Task: estimate the ωB97M-V//ωB97X-D3(BJ) result for the unimolecular decomposition TaBr5⁻ → Br + TaBr4⁻ in vacuum (remark: not checked against measurements).
Answer: dissociation energy at 0 K 3.39 eV

Q: What does ωB97M-V//ωB97X-D3(BJ) give for NH3⁺ formation by elimination of neutral SbCl3 from gas-phase SbCl3(NH3)⁺ (remark: not checked against measurements)?
A: The dissociation energy at 0 K is 1.40 eV.

Q: What does ωB97M-V//ωB97X-D3(BJ) give for the gas-phase dissociation Ru(CO)4(thf)⁺ → Ru(CO)4⁺ + THF (thf: tetrahydrofuran) (remark: not checked against measurements)?
A: The dissociation energy at 0 K is 1.32 eV.

Task: estimate the ωB97M-V//ωB97X-D3(BJ) result for the gas-phase dissociation CoFCl⁻ → CoF + Cl⁻ (remark: not checked against measurements; a ground state's spin is unsure; spin-contaminated).
Answer: dissociation energy at 0 K 2.98 eV

Task: estimate the ωB97M-V//ωB97X-D3(BJ) result for SiH3⁺ formation by elimination of neutral Ga(SiH3) from gas-phase Ga(SiH3)2⁺ (remark: not checked against measurements).
Answer: dissociation energy at 0 K 3.24 eV

Q: What does ωB97M-V//ωB97X-D3(BJ) give for the gas-phase dissociation Ti(OtBu)⁺ (rearranged) → Ti + OtBu⁺ (rearranged) (remark: not checked against measurements; a ground state's spin is unsure)?
A: The dissociation energy at 0 K is 3.75 eV.

Q: What does ωB97M-V//ωB97X-D3(BJ) give for the gas-phase dissociation HfCpH⁻ → HfCp⁻ + H (remark: not checked against measurements)?
A: The dissociation energy at 0 K is 3.17 eV.

Task: estimate the ωB97M-V//ωB97X-D3(BJ) result for the gas-phase dissociation Ge(SMe)4⁻ → Ge(SMe)3 + SMe⁻ (remark: not checked against measurements).
Answer: dissociation energy at 0 K 1.88 eV

Task: estimate the ωB97M-V//ωB97X-D3(BJ) result for the gas-phase dissociation SiH3(iPr-amd)⁻ → SiH2(iPr-amd) + H⁻ (iPr-amd: N,N'-diisopropylacetamidinato) (remark: not checked against measurements; the ion is at best metastable; a dipole-bound anion wouldn't show in this basis).
Answer: dissociation energy at 0 K 2.21 eV

Q: What does ωB97M-V//ωB97X-D3(BJ) give for the reaction CoClBr⁺(g) → CoCl⁺(g) + Br(g) (remark: not checked against measurements)?
A: The dissociation energy at 0 K is 1.64 eV.

Task: estimate the ωB97M-V//ωB97X-D3(BJ) result for the gas-phase dissociation BHEt⁻ → BH + C2H5⁻ (remark: not checked against measurements; a ground state's spin is unsure).
Answer: dissociation energy at 0 K 3.83 eV

Q: What does ωB97M-V//ωB97X-D3(BJ) give for the gas-phase dissociation TaO(OMe)2⁻ → TaO(OMe) + OCH3⁻ (remark: not checked against measurements; spin-contaminated)?
A: The dissociation energy at 0 K is 4.51 eV.